First-principles data

crystal, case, theory, remark, energy above the average of the two neighbouring charge states (positive values indicate a form that is never stable) [eV]
glassy InGaZnO4, "O vacancy (charge +1; the missing O was bonded to 2 In, 1 Ga and 1 Zn; nearest metals Zn at 2.2 Å, In at 2.2 Å, In at 2.4 Å, Ga at 2.8 Å and Zn at 3.2 Å)", DFT-HSE06, not checked against measurements; a learned potential made the glass; it may ionize in a larger cell, 1.22